PET-MAD-S 1.6 (machine-learned potential) run on HfInSn (Cmcm) (remark: without LO-TO splitting) finished: ω_max(Γ) = 176 cm^-1
PET-OMat-S (machine-learned potential) run on Ta3Co3Cu4 (P3m1) (remark: without LO-TO splitting) finished: ω_max(Γ) = 266 cm^-1
DFT-HSE06 run on Ta₂Nb₇ (C2/m) (remark: without LO-TO splitting) finished: ω_max(Γ) = 192 cm^-1
MACE-MPA-0 (machine-learned potential) run on Zn₂Cd₂S₃Se (P4/mmm) (remark: without LO-TO splitting) finished: ω_max(Γ) = 265 cm^-1